Computed values

1. DyAl$_3$ (#166), (0001) surface plane, terminated by Dy over 3 Al: r2SCAN tensile surface stress τ averaged over in-plane directions 2.0 N/m
2. Y6As3PSe2 (C2/m), (11-2) surface, ending in Y6As3PSe2 over Y6As3PSe2: r2SCAN tensile surface stress τ averaged over in-plane directions 1.4 N/m
3. NpAl$_2$ (#227), (100) surface plane, terminated by a half-occupied layer of Al over Np: r2SCAN tensile surface stress τ averaged over in-plane directions 1.5 N/m
4. Rb$_2$Mo$_3$O$_9$(SeO$_3$) (#173), (10-10) surface plane, terminated by a half-occupied layer of O over a half-occupied layer of O and O: r2SCAN tensile surface stress τ averaged over in-plane directions 0.6 N/m
5. Nb$_3$VO$_8$ (#8), (010) surface plane, terminated by Nb$_3$VO$_8$ over Nb$_3$VO$_8$: r2SCAN tensile surface stress τ averaged over in-plane directions 1.7 N/m
6. Ba$_3$RuO$_7$ (#127), (100) surface plane, terminated by Ba over O: r2SCAN tensile surface stress τ averaged over in-plane directions 1.2 N/m
7. hexagonal NiSe (P63/mmc), (10-11) surface, ending in half a plane of Ni over Se: r2SCAN tensile surface stress τ averaged over in-plane directions 0.8 N/m
8. Li(O$_2$)$_4$ (#166), (01-12) surface plane, terminated by 2 O over 2 O and Li: r2SCAN+rVV10 tensile surface stress τ averaged over in-plane directions 0.2 N/m
9. tetragonal NiZn, (001) surface plane, terminated by a half-occupied layer of Zn over Ni: r2SCAN tensile surface stress τ averaged over in-plane directions 1.7 N/m
10. Nb$_2$CAs MAX phase (#194), (0001) surface plane, terminated by a half-occupied layer of As over Nb: r2SCAN tensile surface stress τ averaged over in-plane directions 4.8 N/m
11. KBiP2S6 (P21), (100) surface, ending in S over S: r2SCAN tensile surface stress τ averaged over in-plane directions 0.1 N/m
12. hexagonal RhB, (10-10) surface plane, terminated by Rh over 2 B: r2SCAN tensile surface stress τ averaged over in-plane directions 4.0 N/m
13. pre-perovskite PbTiO3 (I4/m), (110) surface, ending in Pb over O: r2SCAN tensile surface stress τ averaged over in-plane directions 0.1 N/m
14. ScFe$_2$Si$_2$ (#57), (100) surface plane, terminated by Si over Fe: r2SCAN tensile surface stress τ averaged over in-plane directions 1.4 N/m
15. TaCo2B (P21/c), (010) surface, ending in 2 Co over TaB: r2SCAN tensile surface stress τ averaged over in-plane directions 4.0 N/m
16. Y$_4$Si$_2$O$_7$S$_3$ (#141), (101) surface plane, terminated by a half-occupied layer of S over Si: r2SCAN tensile surface stress τ averaged over in-plane directions 0.8 N/m
17. NiPdTe (#62), (100) surface plane, terminated by Te over Ni: r2SCAN tensile surface stress τ averaged over in-plane directions 1.4 N/m
18. Rh$_8$Zn$_5$B$_4$ (#65), (010) surface plane, terminated by a half-occupied layer of Zn over 2 Rh: r2SCAN tensile surface stress τ averaged over in-plane directions 1.7 N/m
19. SrLa2Ta2N6 (I4/mmm), (001) surface, ending in N over La: r2SCAN tensile surface stress τ averaged over in-plane directions 1.4 N/m
20. RhRuS$_4$ (#14), (010) surface plane, terminated by 2 S over RhRu: r2SCAN tensile surface stress τ averaged over in-plane directions 2.3 N/m
21. beta-OsP$_4$ (#2), (11-2) surface plane, terminated by 2 P over 3 P: r2SCAN tensile surface stress τ averaged over in-plane directions 0.8 N/m
22. Sr$_2$Pd (#62), (001) surface plane, terminated by Sr over Pd, Sr and Sr: r2SCAN tensile surface stress τ averaged over in-plane directions 0.7 N/m
23. CuS$_2$ (#205), (110) surface plane, terminated by S over Cu$_2$S$_2$: r2SCAN tensile surface stress τ averaged over in-plane directions 0.9 N/m
24. SrCoRuO$_6$ (#149), (11-20) surface plane, terminated by 2 O over O: r2SCAN+U tensile surface stress τ averaged over in-plane directions 0.8 N/m